Calculated properties

formula & symmetry & functional & result & lab value \\
\hline
sillenite Bi$_{12}$GeO$_{20}$ & - & r2SCAN meta-GGA & calculated density 9.10 g/cm³; cohesive energy per atom 4.03 eV/atom & density = 9.222 g/cm³ (theoretical (X-ray) density) \\
NiCo$_{2}$S$_{4}$ & C2/m & r2SCAN meta-GGA & net spin moment 0.00 μ_B/atom & - \\
Cu2B2TeSe3 & C2 & HSE06 hybrid DFT & calculated minimum direct band gap 2.06 eV; calculated density 5.88 g/cm³; energy relative to competing phases 69 meV atom⁻¹ & - \\
Bi$_{2}$GeTe$_{4}$ & R$\bar{3}$m & r2SCAN+rVV10 & net spin moment 0.00 μ_B/atom & - \\
half-Heusler ErPdSb & - & r2SCAN+rVV10 & E$_{form}$ -1.25 eV/atom & - \\
O3-KCrS$_{2}$ & - & r2SCAN+DMFT on the frontier bands at 600 K, paramagnetic & PM-phase gap of the frontier-band model within DMFT 3.3 eV; persistent local magnetic moment (frontier-band DMFT) 3 Bohr magnetons & - \\
YIr$_{3}$B$_{2}$ & P6/mmm & r2SCAN meta-GGA & calculated density 14.23 g/cm³; cohesive energy per atom 7.07 eV/atom; electronic DOS g(E$_{F}$) 0.283 per eV per atom & - \\
Mn3CuAl4 & Pmmm & r2SCAN meta-GGA & E$_{form}$ -0.29 eV/atom & - \\